an amorphous solid of 80.0% TeO2, 15.0% Li2O, 5.0% Nb2O5 by moles by r2SCAN+rVV10 (remark: a learned potential made the glass) => dens. 5.03 g/cm^3
a-Hf0.36Sc0.26Zr0.23Al0.15O1.795 by r2SCAN+rVV10 (remark: a learned potential made the glass) => harmonic heat capacity at 500 K 0.476 kJ/(kg K), harmonic heat capacity at 600 K 0.492 kJ/(kg K)